DFT results

With HSE, we obtain for the point defect Pt_Pd in Ca3Pd4Al4 in I-42m (1 of 12 replaced) a ΔE_sub of -0.58 eV.

With HSE, we obtain for Pd substituting for Ti (11-fold site) in Ti in P6/mmm (1 in 36) a ΔE_sub of -0.46 eV.

With GGA-PBEsol, we obtain for the point defect Pb_Y (6-fold site) in X2-yttrium orthosilicate in C2/c (1 of 8 replaced) a ΔE_sub of 7.65 eV.

With GGA-PBEsol, we obtain for the point defect Y_Sc in 2H-ScCuO2 (1 of 8 replaced) a ΔE_sub of 0.33 eV.

With GGA-PBEsol, we obtain for the point defect Re_Zn in chalcopyrite zinc germanium arsenide in I-42d (1 of 8 replaced) a ΔE_sub of 2.64 eV.

With r²SCAN, we obtain for the point defect Si_P (site 2 of 2) in lithium titanium pyrophosphate in P21 (1 of 8 replaced) a ΔE_sub of -2.04 eV.

With SOGGA, we obtain for the point defect Ge_In in CsCl-type RhIn (1 of 16 replaced) (remark: doubtful: it includes the strain energy of another functional's geometry) a ΔE_sub of 0.28 eV.

With SOGGA11, we obtain for the point defect Al_Mg (12-fold site) in magnesium germanide in P4/nmm (1 of 16 replaced) a ΔE_sub of 0.28 eV.

With r2SCAN+SOC, we obtain for the point defect Ba_Ca in triclinic CaGe2O5 (1 of 4 replaced) (remark: doubtful: it includes the strain energy of another functional's geometry) a ΔE_sub of 1.21 eV.

Calculations on the point defect Hf_Sn in ordered chalcopyrite zinc tin phosphide (1 of 8 replaced) with GGA-PBEsol yield a ΔE_sub of -0.60 eV.

Calculations on the point defect S_O in sodium peroxide in P63/mmc (1 of 16 replaced) with GGA-PBEsol yield a ΔE_sub of 0.74 eV.

Calculations on the point defect In_Zn (next to 4 Au, 4 Ir and 6 Zn) in Ir2AuZn3 in P4/mmm (1 of 12 replaced) with GGA-PBEsol yield a ΔE_sub of 0.45 eV.